{"formula": "LiNbO3-type lithium tantalate", "case": "aluminum interstitial", "xc": "HSE06", "remark": "a lower state may be missing; a less sure level; may be too deep; the host's gap is unsure; the guest may have taken a host atom's site; this method missed its lab check", "transition level below conduction band (+3/+2) [eV]": 0.33}
{"formula": "H interstitial in amorphous In-W-O (In:W = 5:1)", "case": "165-atom supercell, sample 5", "xc": "HSE06", "remark": "a learned potential made the glass; not checked against measurements; the RPA puts such levels lower in energy", "transition level below conduction band (+1/-1, between each charge's most stable site, counting only the hydride at -1) [eV]": -0.57, "transition level below conduction band (+1/-1, between each charge's most stable site) [eV]": -0.25}